Formula	Symmetry	System	Method	Remark	Result
HfSiO4	#141	Au at the Si position, in the growth that favours it most, with chemical potentials relative to the elements of 0 eV for Au and -7.1 eV for Si	r2SCAN with HSE06 band edges	not converged with the cell's size; not checked against measurements	formation energy E_f of the defect with charge +1 for a Fermi level at the top of the valence band 4.38 eV; formation energy E_f of the defect with charge 0 for a Fermi level at the top of the valence band 5.85 eV; formation energy E_f of the defect with charge -1 for a Fermi level at the top of the valence band 8.15 eV; formation energy E_f of the defect with charge -2 for a Fermi level at the top of the valence band 11.78 eV; formation energy E_f of the defect with charge -3 for a Fermi level at the top of the valence band 16.09 eV; defect formation energy at mid-gap 4.53 eV
fluorinated monoclinic ZrO2(-111), with 18.0 F per nm²	-	reaction Zr(hfac)3* + F* + Hhfac(g) → Zr(hfac)4* + HF(g) at a top Zr atom (originally bonded to 6 F; already out on the surface, 6.4 Å from its lattice site), in a rebuilt form of the surface, 1.33 nm² cell	ωB97M-V//r2SCAN+rVV10	not checked against measurements; crowded by its periodic images; the last uptake includes an O atom's return to its site; the surface has many rebuilt forms, and lower ones may exist; the surface is metastable, as it has a lower form	energy change on ligand uptake 0.39 eV
bimolecular gas-phase exchange TaH(CH3O)4 + AlH3 → TaH2(CH3O)3 + AlH2(CH3O)	-	-	collision-limit rate theory on r2SCAN-D4//ωB97X-D3(BJ)	not checked against measurements; no saddle was found, and the real rate may be far lower; the pair may be trapped as a complex	decadic logarithm of an upper limit on the reaction rate constant in cm³ per molecule per second at 100 °C in the high-pressure limit -9.7; decadic logarithm of an upper limit on the reaction rate constant in cm³ per molecule per second at 200 °C in the high-pressure limit -9.5; decadic logarithm of an upper limit on the reaction rate constant in cm³ per molecule per second at 300 °C in the high-pressure limit -9.4; decadic logarithm of an upper limit on the reaction rate constant in cm³ per molecule per second at 400 °C in the high-pressure limit -9.3
rhombohedral LaAlO3	-	complex formed by Sr at the La position and Sr at the La position, in its lowest form at each charge	DD-r2SCAN	rough, as the host's stress is far from linear; depends on the cell's size; not checked against measurements	relaxation volume in charge state 0 5.2 Å3; slope of the defect formation energy versus biaxial strain in the (001) plane (tensile positive) for charge state 0 -47 meV/%; minimum ∂E_form/∂ε over orientations, uniaxial tension along [100] with lateral relaxation, charge state 0 -34 meV/%; dE_f/dε for uniaxial stress ∥ [100] (ε > 0 in tension, q = 0, max. over orientations) 7 meV/%
o-HfO2	#29	complex formed by Si at the Hf position and Zr at the Hf position, charge +1, spin 1/2, about C1 symmetry, nucleus: Si with 6 O at 1.78 to 1.87 Å, part of the defect, 1.78 Å from the atom with the most spin	DD-PBE0 on HSE06 geometries	the electron may be partly the host's own; the isotropic part lacks core polarization	²⁹Si isotropic hf coupling (A_xx + A_yy + A_zz)/3 31.2 MHz; ²⁹Si anisotropic HFCC A_aniso (A∥ = A_iso + 2A_aniso) -0.56 MHz
amorphous SiO2 between Ru(0001) electrodes with 1.1 more O per nm²	-	O atom (bonded to 1 Nb at 1.80 Å and 1 Ru at 2.05 Å with an angle of 98°; bonded to the added Nb; 2.1 Å into the amorphous SiO2 from the electrode's outer plane) at Nb on Si's site (2.5 Å into the amorphous SiO2 from the electrode's outer plane) in a stack	PBEsol ΔSCF on r2SCAN geometries	atoms' shifts narrowly missed their lab check; one small model of the interface; the shift's zero is unsure by a few tenths of an eV	ΔE_B(O 1s) relative to the mean E_B 3 to 5.5 Å from the metal in amorphous SiO2 without the defect -2.02 eV; frozen-orbital (initial-state) contribution to the O 1s BE shift relative to the mean line of defect-free amorphous SiO2 at 3–5.5 Å from the metal 0.31 eV; final-state relaxation contribution to the O 1s BE shift relative to the average for atoms 3 to 5.5 Å from the metal in pristine amorphous SiO2 -2.33 eV
Cl interstitial near the amorphous SiO2/amorphous InGaZnO4 interface	-	0.1 Å into the amorphous InGaZnO4 from interface 2, bonded to 1 O at charge +1, bonded to 1 In + 1 Si at charge -1	HSE06	one site in one model	spin-only total magnetic moment of the supercell, charge state -1 0.00 μB; nearest-neighbor distance of the Cl atom, to Si, charge state -1 2.469 Å; IAO atomic charge of Cl for the defect in charge state -1 -0.32 e
dissociation of adsorbed cyclo[C(CH2)CHCHCHCH] into cyclo[C(CH)CHCHCHCH]* and H* on Hf/N-terminated HfN(100)	-	-	r2SCAN+rVV10//rev-vdW-DF2	not checked against measurements	ΔE_rxn (species adsorbed separately) 0.63 eV
WS2, 6 layers, stacking sequence AbA/BcB/CaC/AbA/BcB/AbA	-	sites lettered from the bottom, anions in capitals	r2SCAN+rVV10	not checked against measurements	atom-averaged electrostatic potential of layer 5 minus that of layer 4 (counting from the bottom) -54.9 mV; upward e⁻ transfer (layer 4 → layer 5) 1.71 ×10¹² cm⁻²; atom-averaged electrostatic potential of layer 6 minus that of layer 5 (counting from the bottom) 45.9 mV; upward e⁻ transfer (layer 5 → layer 6) -1.65 ×10¹² cm⁻²
cubic CaF2	-	interstitial La atom, in the lowest form on its migration path	HSE06	not checked against measurements	lowest principal value of the defect elastic dipole, q = +3, Fermi energy at the valence-band maximum (expansion positive) 21.2 eV; median eigenvalue of P_ij for q = +3 and E_F = E_v (positive = lattice expansion) 21.2 eV; maximum eigenvalue of the elastic dipole tensor P_ij for q = +3 and E_F = E_VBM (positive = expansive) 23.0 eV
IrSi	#62	Be at the Ir position	optB86b-vdW on r2SCAN geometries	not checked against measurements	solution energy of Be relative to bulk Be and bulk Ir 0.89 eV
amorphous SiO2 with 4.1 × 10¹⁴ OH groups/cm²	-	reaction O-H* + O-Mg(OH)* → (O)2Mg* + H2O (condensation; following O-H* + MgCp2 → O-Mg(C5H5)* + CpH and then O-Mg(C5H5)* + H2O → O-Mg(OH)* + CpH; the grafted Mg is bonded to one O and two OH of the surface), 1.45 nm² cell	rev-vdW-DF2//r2SCAN+rVV10	not checked against measurements; one patch of a glass that a learned potential made; the starting surface has a lower form	E_a 0.08 eV; reverse barrier from the adsorbed products 0.18 eV; overall activation energy (maximum energy increase from any state to any later state, including desorption) 1.00 eV